Simulation summary

compound	method	result
wurtzite (2H) BP layer 10 µm thick with a dopant density of 2 × 10^15 cm^-3	VASP (PBE)	breakdown voltage 621 V; critical electric field 0.822 MV/cm; electric field for an electron ionisation coefficient of 10⁴ cm⁻¹ 1.13 MV/cm
wurtzite (2H) SiC layer 20 µm thick with a dopant density of 4 × 10^15 cm^-3	VASP (mBJ)	breakdown voltage 2050 V; electric field for an electron ionisation coefficient of 10⁴ cm⁻¹ 2.09 MV/cm; electron drift velocity v_n at electrical breakdown 1.13 10⁷ cm/s; impact ionisation threshold for holes 4.67 eV
AlGaN2 (wurtzite, doping 1.2E+16 cm⁻³, layer thickness 20 µm)	PBE bands corrected to HSE06 with PBE electron-phonon scattering, in energy-diffusion and device equations	breakdown voltage 2720 V; critical electric field 3.68 MV/cm
zb-GaInN2 layer (thickness d = 20 µm, doping N = 2 × 10¹⁵ cm⁻³)	VASP (PBE)	breakdown voltage 50.7 V; log₁₀ tunnelling current density at breakdown 2.14 A/cm²; electron drift velocity v_n at electrical breakdown 3.79 10⁷ cm/s; impact ionisation threshold for holes 1.20 eV
10 um, 2E16/cm3 doped 3C-GaN drift region	Quantum ESPRESSO (PBE)	breakdown voltage 288 V; log₁₀ tunnelling current density at breakdown -2.77 A/cm²; electron drift velocity v_n at electrical breakdown 1.18 10⁷ cm/s; impact ionisation threshold for holes 2.80 eV
20 µm of 2H-C, doped to 2.8e16 cm⁻³	VASP (PBE)	breakdown voltage 1100 V; electron drift velocity v_n at electrical breakdown 1.47 10⁷ cm/s
zb-BN layer (thickness d = 20 µm, doping N = 2 × 10¹⁵ cm⁻³)	PBE bands corrected to HSE06 with PBE electron-phonon scattering, in energy-diffusion and device equations	breakdown voltage 6480 V
0.7 µm, 1×10¹⁵ cm⁻³ doped GaP layer	VASP (PBE)	breakdown voltage 30.4 V; electron ionization threshold energy 2.74 eV; field at which the hole ionization coefficient β equals 10⁴ cm⁻¹ 0.376 MV/cm
1 um InP (dopant conc. 3E+16 cm-3)	VASP (mBJ)	breakdown voltage 46.0 V; log₁₀ tunnelling current density at breakdown -13.3 A/cm²; field at which the hole ionization coefficient β equals 10⁴ cm⁻¹ 0.437 MV/cm
0.92 µm, 1×10¹⁵ cm⁻³ doped GaAs layer	diode avalanche simulation with ionisation coefficients from HSE06-matched PBE bands and PBE phonons	breakdown voltage 28.6 V